Calculated properties

compound	case	theory	N↑ − N↓ summed over all Be atoms [electrons]	N↑ − N↓ summed over all Ca atoms [electrons]	N↑ − N↓ summed over all Ga atoms [electrons]	N↑ − N↓ summed over all N atoms [electrons]
GaN (gallium(III) nitride)	beryllium-on-gallium substitution adjacent to a calcium-on-gallium substitution (Be_Ga–Ca_Ga), charge state -1, total spin 1/2, approximate point group C1	PBEsol on HSE06 geometries	0.00	0.04	0.01	0.95